DFT results

| crystal | system | method | remark | Li self-force constant along the softest principal axis [eV/Å²] | on-site force constant of Li along the intermediate principal axis [eV/Å²] | Li self-force constant along the stiffest principal axis [eV/Å²] |
|---|---|---|---|---|---|---|
| diamond (carbon) | Li in an interstitial position, neutral, 1 unpaired electron | DFT-PBEsol | from a small supercell, whose images affect the defect strongly | 22.6 | 23.4 | 33.3 |